compound & space group & method & largest site-resolved magnetic moment [μ_B] & Js [T] & magnitude of the spin polarisation P at the Fermi energy [%] & energy of the lowest non-ferromagnetic order relative to the ferromagnetic state [meV per magnetic atom] \\
\hline
LuFe₂Si₂ & I4/mmm & GGA-PBE & 0.52 & 0.00 & 0.0 & -3 \\
Ti₈Co₁₆Ga₃Ge₄C₂ & I4/mmm & r²SCAN & 1.18 & 0.45 & 100 & 35 \\
Ru₂CrSb & Fm3̄m & r²SCAN & 3.03 & 0.00 & 0.0 & -47 \\
Li₂CuNiO₄ & I4̄m2 & r²SCAN & 0.74 & 0.00 & 0.0 & -46 \\